First-principles data

## GaN(0001)-(2×2):H with N adatoms, neutral In atom on Ga's site, 1.05 nm² cell
r2SCAN+rVV10 results
remark: this method missed its lab check
segregation energy from the fifth atomic layer to the top atomic layer (a covered site) (negative if favourable): -0.22 eV
segregation energy from the fifth atomic layer to the top atomic layer (a site that bears an adatom) (negative if favourable): -0.70 eV
segregation energy, E(atomic layer 3) − E(atomic layer 5): -0.70 eV

## AlN(0001)-(2×2):H with N adatoms, neutral Sc atom on Al's site, 1.00 nm² cell
ωB97M-V//r2SCAN+rVV10 results
remark: r2SCAN+rVV10 missed its lab check
segregation energy from the fifth atomic layer to the top atomic layer (a covered site) (negative if favourable): 0.24 eV
segregation energy from the fifth atomic layer to the top atomic layer (a site that bears an adatom) (negative if favourable): -1.19 eV
segregation energy, E(atomic layer 3) − E(atomic layer 5): -0.96 eV

## H-covered GaN(0001)-2×2 with N adatoms, neutral Ge atom on Ga's site, 1.05 nm² cell
HSE06-D3(BJ)//r2SCAN+rVV10 results
remark: r2SCAN+rVV10 missed its lab check; the polar slab has an unscreened field
segregation energy from the fifth atomic layer to the top atomic layer (a covered site) (negative if favourable): -0.62 eV
segregation energy from the fifth atomic layer to the top atomic layer (a site that bears an adatom) (negative if favourable): -0.68 eV
segregation energy, E(atomic layer 3) − E(atomic layer 5): -0.30 eV

## GaN(0001)-(2×2):H with N adatoms, neutral Mg atom on Ga's site, 1.05 nm² cell
rev-vdW-DF2//r2SCAN+rVV10 results
remark: r2SCAN+rVV10 missed its lab check; includes a rearrangement of the surface; other bonds change too; the polar slab has an unscreened field
segregation energy from the fifth atomic layer to the top atomic layer (a covered site) (negative if favourable): 0.04 eV

## GaN(0001)-(2×2):H with N adatoms, neutral Sn atom on Ga's site, 1.05 nm² cell
HSE06-D3(BJ)//r2SCAN+rVV10 results
remark: r2SCAN+rVV10 missed its lab check; the polar slab has an unscreened field
segregation energy from the fifth atomic layer to the top atomic layer (a covered site) (negative if favourable): -0.54 eV
segregation energy from the fifth atomic layer to the top atomic layer (a site that bears an adatom) (negative if favourable): -1.85 eV

## GaN (000$\bar{1}$) face covered with adsorbed hydrogen, neutral O atom on N's site, H on three top atoms in four, 1.05 nm² cell
HSE06-D3(BJ)//r2SCAN+rVV10 results
remark: r2SCAN+rVV10 missed its lab check; its electronic state is in doubt; the polar slab has an unscreened field
segregation energy from the fifth atomic layer to the top atomic layer (a covered site) (negative if favourable): 0.80 eV
segregation energy from the fifth atomic layer to the top atomic layer (a threefold site) (negative if favourable): -0.93 eV
segregation energy, E(atomic layer 3) − E(atomic layer 5): -0.05 eV

## H-covered AlN(0001)-2×2 with N adatoms, neutral Ga atom on Al's site, 1.00 nm² cell
RPBE//r2SCAN+rVV10 results
remark: r2SCAN+rVV10 missed its lab check
segregation energy from the fifth atomic layer to the top atomic layer (a covered site) (negative if favourable): -0.40 eV
segregation energy from the fifth atomic layer to the top atomic layer (a site that bears an adatom) (negative if favourable): -0.23 eV
segregation energy from the fifth atomic layer to the third atomic layer (negative if favourable): -0.28 eV